Computed values

SrNiAl₄ (Cmcm, No. 63) by r²SCAN → average volume per atom 18.6 Å³/atom
TlSrCl₃ (Pnma, No. 62) by HSE → calculated electronic band gap 5.22 eV
Ca₃In₂Ge₃O₁₂ (Ia3̄d, No. 230), (100) slab by r²SCAN → surface energy 1.57 J m⁻²
Hf₃Zn₃O (Fd3̄m, No. 227) by r2SCAN+rVV10 → E_form -0.99 eV/atom